Simulation summary

HSE06 predicts that rhombohedral Ge5SSe2Te2 (R3m, No. 160) (+2% equibiaxial strain in (0001), other strain components zero) has a theoretical min. direct gap of 0.947 eV, an elastic strain energy of 7.361 meV per atom and an average in-plane stress (tensile positive) of 2.317 GPa. HSE06 predicts that hexagonal GaNaGe (P63/mmc, No. 194) has a theoretical min. direct gap of 0.977 eV. Experimentally, ZnSiP2 (I-42d) has a smallest direct gap of 2.96 eV (298 K). HSE06 gives chalcopyrite zinc silicon phosphide (I-42d, No. 122) a theoretical min. direct gap of 2.004 eV. HSE06 gives YScGa2N4 (C2/m) a theoretical min. direct gap of 2.874 eV. r2SCAN+D4 gives orthorhombic AlGa3P4 (Amm2, No. 38) a theoretical min. direct gap of 1.923 eV. LDA predicts that cubic BiAuBa2 (Fm-3m, No. 225) has a theoretical min. direct gap of 0.657 eV. DD-r2SCANH predicts that tetragonal BiCaO2I (I4mm, No. 107) has a theoretical min. direct gap of 3.827 eV. r2SCAN+D4 predicts that tetragonal gallium arsenate (GaAsO4) (I41/amd, No. 141) has a theoretical min. direct gap of 2.503 eV.